* LiCoSeS in P3m1, temperature: 300, bands: hse06, carriers: holes, doping: 19: strained cells' levels (r²SCAN, without spin-orbit coupling) DP constant for holes 1.4 eV
* Mg3Hg2Sn in Pmma, wavelength: 250, thickness: 10: DFT (PBEsol) smallest eigenvalue of the plasma frequency tensor 7.15 eV, intermediate principal plasma energy normalized to the largest 0.83, optical reflectivity at a wavelength of 250 nm 80 %, −ε1/ε2 at 250 nm 3.09, color coordinate L* 88, a* (CIE 1976 L*a*b*) 7